| Compound | Space group | Functional | Result |
|---|---|---|---|
| tetragonal CuKCl2F | I4/mcm, No. 140 | r2SCAN meta-GGA | magnetic moment per atom 0.0 μ_B/atom |
| K2BaSiO4 | Pmn21 | r2SCAN meta-GGA | cell volume per atom 17 Å³ per atom |
| monoclinic Pb2KRbS3 | Cc, No. 9 | HSE06, on the structure from r2SCAN+rVV10, of the electrons alone, at long wavelengths | refractive index n (HSE06) 2.136; optical birefringence from the HSE06 hybrid functional 0.261 |
| CsKIBr | Pmmn | DFT (PBE) | volumetric mass density 2.66 g/cm3; energy above the convex hull of competing phases 53 meV/atom; cohesive energy 2.69 eV/atom |
| trigonal ZrNiS2 | P3m1, No. 156 | r2SCAN meta-GGA | volumetric mass density 5.23 g/cm3; energy above the convex hull of competing phases -6 meV/atom; cohesive energy 5.44 eV/atom |
| orthorhombic Al5Sc2Y3B20 | Cmmm, No. 65 | r2SCAN meta-GGA | volumetric mass density 3.98 g/cm3; cohesive energy 5.94 eV/atom; DOS at E_F 0.116 per eV per atom |
| monoclinic VCrCl4 | C2/c, No. 15 | r2SCAN+U | cell volume per atom 23 Å³ per atom |
| tetragonal TaZrSe | P4/nmm, No. 129 | r2SCAN+rVV10 | magnetic moment per atom 0.0 μ_B/atom |
| rhombohedral VMnK2F6 | R-3, No. 148 | r2SCAN+rVV10 | site magnetic moment (max.) 4.19 Bohr magnetons; μ_0M 0.17 T; lowest energy among non-FM spin configurations, referenced to FM -14 meV per magnetic atom |
| NaTcO(PO4) | C2/c | HSE06 hybrid DFT | calculated smallest direct gap 2.64 eV; volumetric mass density 4.16 g/cm3 |
| cubic HgMgCs2F6 | Fm-3m, No. 225 | an optimally tuned hybrid (PBE-based) | tuned short-range exact-exchange mixing parameter 39.7 %; mean-square spread of the Wannier orbital chosen for optimal tuning 0.60 Å² |
| LuAlSe3 | P21/m | r2SCAN+rVV10 | formation enthalpy -1.5 eV/atom |